Simulation summary

Q: What does PBEsol give for SrAl4 [I4/mmm]?
A: The DOS near E_F (about ±0.2 eV) is 0.240 states/eV per atom, the Hill shear modulus is 23.34 GPa, the Young's modulus E in the Hill approximation is 61.70 GPa, the elastic constant C11 is 78.57 GPa, the elastic constant C12 is 48.63 GPa and the elastic constant C13 is 35.78 GPa.

Task: estimate the r2SCAN result for fluorite-type platinum dialuminide [Fm-3m].
Answer: DOS near E_F (about ±0.2 eV) 0.375 states/eV per atom and ⟨v_F⟩ 10.36 10⁵ m/s

Task: estimate the PBEsol result for AlB2-type niobium diboride [P6/mmm] ((11-20) plane strained biaxially by +2%).
Answer: DOS near E_F (about ±0.2 eV) 0.357 states/eV per atom, ⟨v_F⟩ 7.920 10⁵ m/s, directionally averaged bare plasma frequency 8.336 eV, bulk resistivity × MFP, directional mean 6.109 10⁻¹⁶ Ω m², strain energy 14.16 meV/atom and average in-plane normal stress (+ tensile, − compressive) 12.04 GPa

Q: What does PBEsol give for AlB2-type zirconium boride?
A: The DOS near E_F (about ±0.2 eV) is 0.102 states/eV per atom, the directionally averaged bare plasma frequency is 4.433 eV, the ħω_p,ab is 4.509 eV, the intraband plasma frequency ω_p (E ∥ c) is 4.278 eV, the bulk resistivity × MFP, directional mean is 22.97 10⁻¹⁶ Ω m² and the product of resistivity and electron mean free path in the ab plane is 22.12 10⁻¹⁶ Ω m².

Q: What does PBEsol give for SrPd5 [P6/mmm] (on the lattice of SrAg5)?
A: The DOS near E_F (about ±0.2 eV) is 1.123 states/eV per atom.

Task: estimate the r2SCAN result for dibarium nitride (Ba2N) [R-3m].
Answer: DOS near E_F (about ±0.2 eV) 0.566 states/eV per atom, ⟨v_F⟩ 2.991 10⁵ m/s, directionally averaged bare plasma frequency 2.205 eV, ħω_p,ab 2.624 eV, intraband plasma frequency ω_p (E ∥ c) 0.901 eV and bulk resistivity × MFP, directional mean 33.15 10⁻¹⁶ Ω m²

Task: estimate the PBE result for fluorite-type vanadium dihydride.
Answer: DOS near E_F (about ±0.2 eV) 0.483 states/eV per atom and ⟨v_F⟩ 3.330 10⁵ m/s

Task: estimate the LDA result for B2 CuSc [Pm-3m].
Answer: DOS near E_F (about ±0.2 eV) 0.633 states/eV per atom and ⟨v_F⟩ 5.068 10⁵ m/s

Task: estimate the r2SCAN result for NiAg2Al [F-43m] (keeping the NiCu2Al lattice).
Answer: DOS near E_F (about ±0.2 eV) 0.313 states/eV per atom, ⟨v_F⟩ 10.52 10⁵ m/s, Hill shear modulus 44.39 GPa, Young's modulus E in the Hill approximation 128.2 GPa, elastic constant C11 387.0 GPa and elastic constant C12 382.2 GPa

Q: What does PBE give for BaRh2 [Fd-3m]?
A: The DOS near E_F (about ±0.2 eV) is 1.322 states/eV per atom.

Task: estimate the revPBE result for NbWC [Pmn2_1].
Answer: DOS near E_F (about ±0.2 eV) 0.438 states/eV per atom

Task: estimate the PBE result for Ag [Fm-3m] (at 15 GPa).
Answer: DOS near E_F (about ±0.2 eV) 0.243 states/eV per atom and ⟨v_F⟩ 14.81 10⁵ m/s